Simulation summary

According to DFT (r2SCAN), Hf4ZrSc3Al12 (space group P1) has an avg. distance from Sc to its 13 NNs of 3.105 Å.